Calculations on Hf₂InC MAX phase (-2% uniaxial strain along [1-100]) with MACE-MPA-0 (machine-learned potential) yield an energy difference ΔE with respect to the unstrained lattice of 5.101 meV/atom and a uniaxial stress (+ tensile, − compressive) of -4.676 GPa.
With r2SCAN+rVV10, we obtain for PoSe₂ (R3̄m) (+3% uniaxial strain along [1-100], other dimensions held) an energy difference ΔE with respect to the unstrained lattice of 6.040 meV/atom and a uniaxial stress (+ tensile, − compressive) of 2.225 GPa.